{"formula": "(11-20) GaAlO₃ surface", "sg": "R3c", "case": "9.7 Å thick film", "xc": "DFT (LDA)", "valence band maximum below the vacuum level [eV]": 7.37}
{"formula": "SrTe", "case": "film, in (001) orientation,, thickness ~13 Å, Ca replacing the outermost Sr atoms", "xc": "DFT-PBE", "valence band maximum below the vacuum level [eV]": 4.93}
{"formula": "TaNbO5", "sg": "P21/m", "case": "(010) surface, 3.8 Å film", "xc": "DFT-PBE", "valence band maximum below the vacuum level [eV]": 6.73}
{"formula": "(100) HfO₂ surface", "sg": "P4₂/nmc", "case": "10.7 Å thick film", "xc": "DFT-r2SCAN", "valence band maximum below the vacuum level [eV]": 5.97}
{"formula": "(010) In₂GaAlN₄ surface", "sg": "Cm", "case": "8.4 Å thick film", "xc": "HSE06@PBE", "valence band maximum below the vacuum level [eV]": 6.17}
{"formula": "(110) Rb₂KScH₆ surface", "sg": "Fm-3m", "case": "13.0 Å thick film", "xc": "DFT-PBE", "valence band maximum below the vacuum level [eV]": 4.63}
{"formula": "(110) cubic BAs surface", "sg": "F-43m", "case": "11.8 Å thick film", "xc": "DFT-PBE", "valence band maximum below the vacuum level [eV]": 5.09}
{"formula": "(11-20) Ga₂NP surface", "sg": "R3m", "case": "3.6 Å thick film", "xc": "DFT-PBE", "valence band maximum below the vacuum level [eV]": 5.67}
{"formula": "W₂MoS₄Se₂", "sg": "Cm", "case": "ultrathin sheet, 2-layer-thick film", "xc": "PBE+D3(BJ)", "remark": "doubtful", "valence band maximum below the vacuum level [eV]": 5.58}
{"formula": "(10-10) wurtzite InAs surface", "case": "11.2 Å thick film", "xc": "RPBE", "valence band maximum below the vacuum level [eV]": 4.67, "expt.": "InAs (F-43m): ionisation energy 5.3 eV (photoemission threshold)"}
{"formula": "Ga2AlAsSb2", "sg": "Imm2", "case": "(010) surface, 8.5 Å film", "xc": "DFT-PBE", "valence band maximum below the vacuum level [eV]": 4.64}
{"formula": "(10-10) SnGe surface", "sg": "P-3m1", "case": "d_slab = 3.8 Å, hydrogen termination", "xc": "DFT-PBE", "valence band maximum below the vacuum level [eV]": 4.59}
{"formula": "PbO", "sg": "P4/nmm", "case": "ultrathin sheet, 1 ML", "xc": "DFT (LDA)", "valence band maximum below the vacuum level [eV]": 4.90}
{"formula": "(001) scrutinyite-type SnO₂ surface", "case": "10.5 Å thick film", "xc": "DFT-PBE", "valence band maximum below the vacuum level [eV]": 7.11, "expt.": "SnO2 (P42/mnm): ionisation energy 8.6 eV"}
{"formula": "4H-SnS₂", "case": "ultrathin sheet, 2-layer-thick film", "xc": "PBEsol+D3(BJ)", "valence band maximum below the vacuum level [eV]": 6.77, "expt.": "SnS2 (P-3m1): ionisation energy 6.54 eV"}
{"formula": "In2TeSe", "sg": "C2/m", "case": "sheet, 1 layer", "xc": "DFT (LDA)", "valence band maximum below the vacuum level [eV]": 5.32}
{"formula": "(001) rock-salt BaSe surface", "sg": "Fm-3m", "case": "6.7 Å thick film", "xc": "DFT-r2SCAN", "valence band maximum below the vacuum level [eV]": 4.39, "expt.": "BaSe (cubic, Fm-3m): ionisation energy 4.7 eV (298 K, photoelectric threshold)"}
{"formula": "(010) Mg₂CdHgTe₄ surface", "sg": "Cm", "case": "11.7 Å thick film", "xc": "DFT-PBE", "valence band maximum below the vacuum level [eV]": 5.44}
{"formula": "rock-salt PbTe", "sg": "Fm-3m", "case": "(110) surface, 4.6 Å film", "xc": "DFT-PBEsol", "valence band maximum below the vacuum level [eV]": 4.69, "expt.": "PbTe (Fm-3m): ionisation energy 5 eV (photoemission threshold)"}
{"formula": "(010) GeSiO₄ surface", "sg": "P2₁/c", "case": "8.7 Å thick film", "xc": "DFT-PBEsol", "valence band maximum below the vacuum level [eV]": 8.39}
{"formula": "(010) SiC surface", "sg": "Cm", "case": "5.8 Å thick film", "xc": "RPBE", "valence band maximum below the vacuum level [eV]": 4.60, "expt.": "SiC (phase not stated): ionisation energy 6.46 eV (p-type; sum of electron affinity and band gap)"}
{"formula": "(11-20) Ga₂AlAs₃ surface", "sg": "P3m1", "case": "6.0 Å thick film", "xc": "HSE06@PBE", "valence band maximum below the vacuum level [eV]": 5.55}
{"formula": "GeSn₂S₃Se₃", "sg": "Cm", "case": "ultrathin sheet, 1 ML", "xc": "r²SCAN+rVV10", "remark": "doubtful", "valence band maximum below the vacuum level [eV]": 6.22}
{"formula": "cubic SrF2", "sg": "Fm-3m", "case": "(311) surface, 10.4 Å film", "xc": "PBE0@PBE", "valence band maximum below the vacuum level [eV]": 9.09, "expt.": "SrF2 (Fm-3m): ionisation energy 10.96 eV (printed as work function, Fermi energy plus half the gap)"}
{"formula": "Ge3Si", "sg": "R3m", "case": "(11-20) surface, 12.0 Å film, hydrogen-capped", "xc": "DFT-PBE", "valence band maximum below the vacuum level [eV]": 4.41}
{"formula": "(110) CsCl-type TlI surface", "sg": "Pm-3m", "case": "14.9 Å thick film", "xc": "HSE06@PBE", "valence band maximum below the vacuum level [eV]": 5.96, "expt.": "TlI (Cmcm): ionisation energy 5.6 eV (photoelectric emission)"}
{"formula": "CdCl2-type CoCl₂", "case": "ultrathin sheet, 2-layer-thick film", "xc": "rVV10", "valence band maximum below the vacuum level [eV]": 6.59}
{"formula": "HfSnS₄", "case": "film, in (110) orientation,, ~8 Å thick ({100} of the parent cubic lattice), outermost S replaced by Se", "xc": "DFT-PBEsol", "valence band maximum below the vacuum level [eV]": 6.05}
{"formula": "(100) Cs₂InAlBr₄Cl₂ surface", "sg": "I4/mmm", "case": "15.8 Å thick film", "xc": "WC", "remark": "doubtful: the cells may differ in a second way, such as a distortion that only some of them made, so their differences needn't come from the stated change", "valence band maximum below the vacuum level [eV]": 5.77}
{"formula": "HfSn₂S₅Se", "sg": "Cm", "case": "ultrathin sheet, 1 ML", "xc": "PBE+D3(BJ)", "valence band maximum below the vacuum level [eV]": 6.10}
{"formula": "1T-HfSe₂", "case": "ultrathin sheet, 4-layer-thick film", "xc": "DFT (LDA)", "valence band maximum below the vacuum level [eV]": 5.53}
{"formula": "roquesite (CuInS₂)", "case": "(110) face, 3.9 Å thick film", "xc": "DFT-PBEsol", "valence band maximum below the vacuum level [eV]": 5.29, "expt.": "CuInS2 (I-42d): ionisation energy 5.05 eV"}